Computed values

chalcopyrite AgAlTe<sub>2</sub>
functional: r²SCAN
ΔH<sub>f</sub>: -0.44 eV atom⁻¹

cubic MgYPt<sub>2</sub> (space group #225)
functional: PET-OMAD-S (machine-learned potential)
ΔH<sub>f</sub>: -0.98 eV atom⁻¹

tetragonal ZrAuIn<sub>2</sub> (space group #123)
functional: RPA@r²SCAN
ΔH<sub>f</sub>: -0.43 eV atom⁻¹

monoclinic MgGeO<sub>3</sub> (space group #12)
functional: r²SCAN
ΔH<sub>f</sub>: -2.34 eV atom⁻¹
experiment: MgGeO3 (phase not stated): formation enthalpy = -1208.3 kJ/mol (298 K)